r²SCAN predicts that AlSnS2 (R-3m) has an electronic density of states near the Fermi level (within about 0.2 eV) of 0.161 states/eV per atom, a mean magnitude of the group velocity on the Fermi surface of 9.424 10⁵ m/s, a direction-averaged Drude plasma frequency of 4.486 eV, an in-plane Drude plasma frequency of 5.072 eV, a ħω_p,c of 2.988 eV and a ρ_0λ averaged over transport directions of 25.16 10⁻¹⁶ Ω m².

r²SCAN predicts that Al1 In2 N6 Sc3 (#10) has a formation energy of -1.23 eV per atom.

PBEsol gives Cd2In3GaO8 (R-3m) a formation energy of -1.54 eV per atom.

PET-OMAD-S (machine-learned potential) gives CaAgI5Br (P1) a frequency of the lowest Γ-point optical mode (negative values denote imaginary frequencies) of 24.68 cm⁻¹.

HSE12s predicts that Al1 Na1 Te2 (#115) has a theoretical band gap of 1.84 eV.

OFR2 predicts that B1 Si2 Ta6 (#189) has a volume per atom of 15.2 Å³ per atom.

PBEsol gives As1 Be1 K2 P1 Rb2 (#160) (ε = -3% along [11-20], all other strain components zero) (remark: doubtful) a mean electronic dielectric constant ε_∞ of 4.612 and an orientationally averaged refractive index in the long-wavelength limit of 2.148.

PET-OMAD-S (machine-learned potential) predicts that Ge4 Si1 Sn1 (#156) has a volume per atom of 24.1 Å³ per atom.

PET-OMat-S (machine-learned potential) predicts that Al (aluminum) (#166) has a frequency of the lowest Γ-point optical mode (negative values denote imaginary frequencies) of -50.37 cm⁻¹.

PBEsol gives Ca4N2ClI (P-6m2) an elastic Debye temperature θ_D of 394.8 K.

PBEsol predicts that Cd1 S1 Se2 Zn2 (#8) (remark: without LO-TO splitting) has an ω_max(Γ) of 300 cm⁻¹.

HSE06 gives S2 Se1 Te1 Zn4 (#6) (uniaxial strain ε = -1.6% along [100]) a theoretical band gap of 2.04 eV.

HSE06 predicts that Cu1 Ru2 Ta1 (#119) (lattice fixed to that of TaRu₂Pt) has a net magnetic moment μ of 0.51 μ_B/atom.

PBEsol predicts that C2 Ti1 V2 (#166) has a C33 of 469.6 GPa, a C44 of 113.6 GPa, an isotropic Poisson ratio (VRH) of 0.253, a polycrystalline longitudinal sound velocity of 8.757 km s⁻¹, a transverse elastic wave velocity in the polycrystal of 5.034 km s⁻¹ and an elastic Debye temperature θ_D of 763.8 K.

LDA gives Cu3 Mg3 S4 Te2 (#156) (external pressure of 1 GPa) an electronic density of states near the Fermi level (within about 0.4 eV) of 0.568 states/eV per atom.

PBEsol gives Mg2 Se3 Sn2 Te1 (#8) (remark: without LO-TO splitting) an ω_max(Γ) of 235 cm⁻¹.